DFT results

MgLaPt2Al2 (#164) by hybrid DFT (HSE06) => energy of formation -1.07 eV/atom
CsKPH (#156) by DFT (LDA) (remark: doubtful: it relaxed to a cell whose proportions differ from the given one's by over 8%) => volume 27.4 Å³/atom
Pb3SnSeTe3 (#123) by HSEsol (remark: doubtful: the gap is so narrow that the bands may be crossed or inverted) => calculated band gap 0.02 eV
VZr2S3Se3 (#156) by rVV10 => elastic constant C13 14.40 GPa, elastic constant C33 43.90 GPa, elastic constant C44 11.85 GPa, largest spin moment on one atom 1.251 μB, Poisson's ratio (Hill average) 0.255